LAK gives tetragonal AlNbRu$_6$ (P4/mmm, #123) a DOS near E$_F$ (about ±0.2 eV) of 1.221 states/eV per atom.
rSCAN gives hexagonal cobalt(II) selenide (CoSe) (P6$_3$/mmc, #194) a DOS near E$_F$ (about ±0.2 eV) of 0.804 states/eV per atom and a Fermi velocity averaged over the Fermi surface of 3.479 10⁵ m/s.
revPBE predicts that orthorhombic FePtPdNi (Cmmm, #65) has a DOS near E$_F$ (about ±0.2 eV) of 1.004 states/eV per atom, a spin polarisation in the vicinity of the Fermi level of -52.52 % and a maximum local spin moment of 3.095 Bohr magnetons.
LDA predicts that a free-standing 2D crystal of WReSe$_4$ has a DOS near E$_F$ (about ±0.2 eV) of 0.338 states/eV per atom.
PBE gives TaZrC2 (R-3m) a DOS near E$_F$ (about ±0.2 eV) of 0.287 states/eV per atom and a Fermi velocity averaged over the Fermi surface of 7.218 10⁵ m/s.
PBE gives SrMn2As2 (P-3m1) (-1.6% biaxial strain in the (0001) plane) (remark: doubtful) a DOS near E$_F$ (about ±0.2 eV) of 0.310 states/eV per atom.
PBEsol gives monoclinic Ta$_2$NbGe$_3$Si$_3$ (C2, #5) (+1% [100] uniaxial strain) a DOS near E$_F$ (about ±0.2 eV) of 0.366 states/eV per atom, a strain energy of 1.335 meV/atom and a σ$_{uniaxial}$ (tensile > 0) of 2.983 GPa.
r²SCAN gives trigonal Sn$_2$CGe (P3m1, #156) a DOS near E$_F$ (about ±0.2 eV) of 0.161 states/eV per atom and a Fermi velocity averaged over the Fermi surface of 4.008 10⁵ m/s.